monoclinic ordered AgGa2AsSe1.5S0.5 (C2, No. 5); PET-OMat-S (machine-learned potential); bulk modulus K 54 GPa
tetragonal RuTa5W4 (P4/mmm, No. 123); SevenNet-0 (machine-learned potential); bulk modulus K 251 GPa
In2Al3GaP4As2 (C2); DFT-HSE06; bulk modulus K 78 GPa
cubic C2GePbY6 (Fm-3m, No. 225); DFT-PBEsol; bulk modulus K 86 GPa
hexagonal Al3CuTi2 (P63/mmc, No. 194); PET-OMat-S (machine-learned potential); bulk modulus K 117 GPa
triclinic ordered CsTiTe1.5Se0.5 (P1, No. 1); DFT-HSE06; bulk modulus K 11 GPa
Ti3InAl2 (P4/mmm); PET-MAD-S 1.6 (machine-learned potential); bulk modulus K 106 GPa
trigonal AgCuIn2Ni2 (P3m1, No. 156); DFT-PBEsol; bulk modulus K 133 GPa
orthorhombic CdHfO5Ti (Cmc21, No. 36); MACE-MPA-0 (machine-learned potential); bulk modulus K 140 GPa
tetragonal CdCsLiTe2 (I-4m2, No. 119); DFT-r2SCAN; bulk modulus K 20 GPa
tetragonal ordered GaP0.2As0.4Sb0.4 (I-4m2, No. 119); SevenNet-0 (machine-learned potential); bulk modulus K 50 GPa
monoclinic ordered W0.25Mo0.75P1.5Sb0.5 (Cm, No. 8); DFT-r2SCAN; bulk modulus K 159 GPa
monoclinic Mo3V8 (C2/m, No. 12); PET-MAD-S 1.6 (machine-learned potential); bulk modulus K 165 GPa
Ca2Pb2TeS3 (I4/mmm); DFT-PBEsol; bulk modulus K 54 GPa
cubic As3Sc4Se (Pm-3m, No. 221); DFT-HSE06; bulk modulus K 94 GPa
tetragonal Cu2S4SiSr (I-42m, No. 121); DFT-PBEsol; bulk modulus K 66 GPa
orthorhombic MoTa5W6 (Immm, No. 71); EAM (force field); bulk modulus K 250 GPa
monoclinic Cr2Mg2O7 (C2/m, No. 12); PET-OMat-S (machine-learned potential); bulk modulus K 108 GPa
chalcopyrite ZnSnAs2 (I-42d); SOGGA11; bulk modulus K 62 GPa
orthorhombic BMoTa (Cmcm, No. 63); DFT-PBEsol; bulk modulus K 290 GPa
orthorhombic Ir2PtRu3Sn3Ti3 (Imm2, No. 44); MACE-MPA-0 (machine-learned potential); bulk modulus K 217 GPa
monoclinic Cu3SbSn (P21/m, No. 11); DFT-PBEsol; bulk modulus K 101 GPa
orthorhombic CaPd2Sb (Pnma, No. 62); PET-OMat-S (machine-learned potential); bulk modulus K 78 GPa
orthorhombic Au3InPd (Cmcm, No. 63); DFT-PBEsol; bulk modulus K 157 GPa